first transition state in the aqueous oxidation of the Si-Si bond of Si(AsH2)(SiH3)(OH)-SiH3 (a cluster model of silicon with arsenic) by peracetic acid, 3 further explicit waters, etchant at 1 mol/L, multistep oxidation; at this point: Si-O forms and H transfer by ωB97M-V/SMD//B3LYP-D4 -> Si-Si Wiberg bond order (bond to the leaving group) 0.95, intrinsic atomic orbital charge on the central Si 0.71 e, intrinsic atomic orbital charge on the leaving Si 0.35 e, Si-O Wiberg bond order (forming bond) 0.22
second transition state in the aqueous oxidation of the Si-Si bond of Si(SiH3)(OH)2-SiH3 (a cluster model of silicon) by H2O2 with HCl, 3 further explicit waters, etchant at 1 mol/L, its parts already together, multistep oxidation; at this point: Si-O forms, Si-Si breaks, O-O breaks and H transfer by ωB97M-V/SMD//B3LYP-D4 -> Si-Si Wiberg bond order (bond to the leaving group) 0.67, intrinsic atomic orbital charge on the central Si 1.20 e, intrinsic atomic orbital charge on the leaving Si 0.29 e
the first transition state in the aqueous oxidation of the Si-Si bond of SiH2(SiH3)-SiH3 (a cluster model of silicon) by ClO⁻, 3 further explicit waters, etchant at 1 mol/L, multistep oxidation; at this point: Si-O forms by ωB97M-V/SMD//B3LYP-D4 -> Si-Si Wiberg bond order (bond to the leaving group) 1, intrinsic atomic orbital charge on the central Si 0.26 e, intrinsic atomic orbital charge on the leaving Si 0.39 e, Si-O Wiberg bond order (forming bond) 0.13
first transition state in the aqueous cleavage of the Si-Si bond of Si(OSiH3)3-SiH3 (a cluster model of silicon under its native oxide) by HF, 3 further explicit waters, etchant at 1 mol/L, associative path; at this point: Si-F forms and 2 H transfers by ωB97M-V/SMD//B3LYP-D4 -> Si-Si Wiberg bond order (bond to the leaving group) 0.89, intrinsic atomic orbital charge on the central Si 1.50 e, intrinsic atomic orbital charge on the leaving Si 0.32 e, Si-F Wiberg bond order (forming bond) 0.31
intermediate in the aqueous cleavage of the Si-Si bond of SiH(SiH3)2-SiH3 (a cluster model of silicon) by HF2⁻ with NH4⁺, 3 further explicit waters, etchant at 1 mol/L, its parts already together, associative path; at this point: adduct by ωB97M-V/SMD//B3LYP-D4 -> Si-Si Wiberg bond order (bond to the leaving group) 0.82, intrinsic atomic orbital charge on the central Si 0.32 e, intrinsic atomic orbital charge on the leaving Si 0.20 e, Si-F Wiberg bond order (new bond) 0.24
first transition state in the aqueous oxidation of the Si-Si bond of SiH(OH)-SiH2 in the ring SiH(OH)(SiH2)3 (a cluster model of amorphous silicon) by HO2⁻, 3 further explicit waters, etchant at 1 mol/L, multistep oxidation; at this point: Si-O forms by ωB97M-V/SMD//B3LYP-D4 -> Si-Si Wiberg bond order (bond to the leaving group) 0.93, intrinsic atomic orbital charge on the central Si 0.75 e, intrinsic atomic orbital charge on the leaving Si 0.16 e, Si-O Wiberg bond order (forming bond) 0.18
first transition state in the aqueous cleavage of the Si-Si bond of Si(OH)3-SiH3 (a cluster model of silicon) by water, 4 further explicit waters, in pure water, associative path; at this point: Si-O forms by ωB97M-V/SMD//B3LYP-D4 -> Si-Si Wiberg bond order (bond to the leaving group) 0.90, intrinsic atomic orbital charge on the central Si 1.52 e, intrinsic atomic orbital charge on the leaving Si 0.30 e, Si-O Wiberg bond order (forming bond) 0.23
first transition state in the aqueous cleavage of the Si-Si bond of Si(SiH3)F2-SiH3 (a cluster model of silicon) by HF with acetic acid, 3 further explicit waters, etchant at 1 mol/L, its parts already together, associative path; at this point: Si-F forms and 2 H transfers by ωB97M-V/SMD//B3LYP-D4 -> Si-Si Wiberg bond order (bond to the leaving group) 0.94, intrinsic atomic orbital charge on the central Si 1.15 e, intrinsic atomic orbital charge on the leaving Si 0.36 e, Si-F Wiberg bond order (forming bond) 0.16
the first intermediate in the aqueous cleavage of the Si-Si bond of Si(SiH3)2F-SiH3 (a cluster model of silicon) by F⁻, 3 further explicit waters, etchant at 1 mol/L, associative path; at this point: adduct by ωB97M-V/SMD//B3LYP-D4 -> Si-Si Wiberg bond order (bond to the leaving group) 0.96, intrinsic atomic orbital charge on the central Si 0.61 e, intrinsic atomic orbital charge on the leaving Si 0.36 e
intermediate in the aqueous cleavage of the Si-Si bond of SiH2(SiH3)-SiH3 (a cluster model of silicon) by HF with acetic acid, 3 further explicit waters, etchant at 1 mol/L, its parts already together, associative path; at this point: adduct by ωB97M-V/SMD//B3LYP-D4 -> Si-Si Wiberg bond order (bond to the leaving group) 0.84, intrinsic atomic orbital charge on the central Si 0.48 e, intrinsic atomic orbital charge on the leaving Si 0.20 e, Si-F Wiberg bond order (new bond) 0.26
first transition state in the aqueous cleavage of the Si-Si bond of Si(OSiH3)(SiH3)2-SiH3 (a cluster model of silicon under its native oxide) by OH⁻, 3 further explicit waters, etchant at 1 mol/L, associative path; at this point: Si-O forms and H transfer by ωB97M-V/SMD//B3LYP-D4 -> Si-Si Wiberg bond order (bond to the leaving group) 0.96, intrinsic atomic orbital charge on the central Si 0.50 e, intrinsic atomic orbital charge on the leaving Si 0.38 e, Si-O Wiberg bond order (forming bond) 0.10
second transition state in the aqueous cleavage of the Si-Si bond of Si(SiH3)F2-SiH3 (a cluster model of silicon) by HF with HCl, 3 further explicit waters, etchant at 1 mol/L, its parts already together, associative path; at this point: Si-Si breaks and H transfer by ωB97M-V/SMD//B3LYP-D4 -> Si-Si Wiberg bond order (bond to the leaving group) 0.34, intrinsic atomic orbital charge on the central Si 1.54 e, intrinsic atomic orbital charge on the leaving Si -0.15 e
first transition state in the aqueous oxidation of the Si-Si bond of SiH2-SiH2 in the ring SiH2(SiH2)4 (a cluster model of amorphous silicon) by HO2⁻, 3 further explicit waters, etchant at 1 mol/L, multistep oxidation; at this point: Si-O forms by ωB97M-V/SMD//B3LYP-D4 -> Si-Si Wiberg bond order (bond to the leaving group) 0.99, intrinsic atomic orbital charge on the central Si 0.29 e, intrinsic atomic orbital charge on the leaving Si 0.22 e, Si-O Wiberg bond order (forming bond) 0.14
second transition state in the aqueous oxidation of the Si-Si bond of SiH(GeH3)(SiH3)-SiH3 (a cluster model of SiGe) by H2O2, 3 further explicit waters, etchant at 1 mol/L, multistep oxidation; at this point: Si-O forms, Si-Si breaks, O-O breaks and H transfer by ωB97M-V/SMD//B3LYP-D4 -> Si-Si Wiberg bond order (bond to the leaving group) 0.74, intrinsic atomic orbital charge on the central Si 0.04 e, intrinsic atomic orbital charge on the leaving Si 0.64 e, Si-O Wiberg bond order (forming bond) 0.15
intermediate in the aqueous cleavage of the Si-Si bond of Si(OH)F2-SiH3 (a cluster model of silicon) by OH⁻, 3 further explicit waters, etchant at 1 mol/L, associative path; at this point: adduct by ωB97M-V/SMD//B3LYP-D4 -> Si-Si Wiberg bond order (bond to the leaving group) 0.87, intrinsic atomic orbital charge on the central Si 1.60 e, intrinsic atomic orbital charge on the leaving Si 0.27 e
intermediate in the aqueous cleavage of the Si-Si bond of SiHF2-SiH3 (a cluster model of silicon) by HF, 3 further explicit waters, etchant at 1 mol/L, associative path; at this point: adduct by ωB97M-V/SMD//B3LYP-D4 -> Si-Si Wiberg bond order (bond to the leaving group) 0.92, intrinsic atomic orbital charge on the central Si 1.35 e, intrinsic atomic orbital charge on the leaving Si 0.29 e